Simulation summary

hybrid DFT (HSE06) predicts that MnS2 (Pa-3) (spins alternating (001) planes) has a net magnetic moment of 0.00 μB/atom.
DFT-PBEsol gives orthorhombic MoNbO5 (Amm2, No. 38) (+2% biaxial strain in the (010) plane) (remark: doubtful) a net magnetic moment of 0.00 μB/atom.
DFT-PBEsol predicts that rhombohedral B2O7SrTi2 (R32, No. 155) (on the lattice of SrAl2B2O7) has a net magnetic moment of 0.17 μB/atom.
hybrid DFT (HSE06) gives a free-standing 2D crystal of Br6GdLa a net magnetic moment of 0.88 μB/atom.
DFT-PBE gives trigonal F6Li2V (P-3m1, No. 164) a net magnetic moment of 0.11 μB/atom.
DFT-PBEsol gives trigonal CrHf3Mo2N6 (P3m1, No. 156) (-1% uniaxial strain along [11-20]) (remark: not the ground state) a net magnetic moment of 0.16 μB/atom.
DFT (r2SCAN) gives Mn2SO6 (P42/mnm) a net magnetic moment of 0.00 μB/atom.
r2SCAN+rVV10 predicts that rhombohedral FeO3Sb (R3c, No. 161) (remark: not the ground state) has a net magnetic moment of 1.00 μB/atom.
DFT-PBEsol gives tetragonal FeMnNi3Pd3 (P4mm, No. 99) (-1.5% biaxial strain in the (001) plane, other dimensions held) a net magnetic moment of 1.19 μB/atom.
DFT-PBEsol gives rhombohedral AlGa2GdO6 (R3, No. 146) (-1.5% uniaxial strain along [0001]) a net magnetic moment of 0.70 μB/atom.
optB86b-vdW predicts that Ti2TaCo6Al3 (Pmm2) (+1% biaxial strain in the (001) plane) has a net magnetic moment of 0.03 μB/atom.
DFT (r2SCAN) gives a sheet of Ca2FeO3Cl (-2% biaxial strain in its plane) a net magnetic moment of 0.66 μB/atom.
DFT (r2SCAN) predicts that tetragonal Ca2NbO6Ru (P4/mmm, No. 123) (at 1.5 GPa) has a net magnetic moment of 0.10 μB/atom.
DFT-PBEsol gives orthorhombic AgCo2FeNi4 (Pmm2, No. 25) a net magnetic moment of 1.01 μB/atom.
DFT-PBE predicts that monoclinic Mn2O4Sr (C2/c, No. 15) has a net magnetic moment of 0.00 μB/atom.
DFT-PBE predicts that orthorhombic MoO5W (Amm2, No. 38) has a net magnetic moment of 0.14 μB/atom.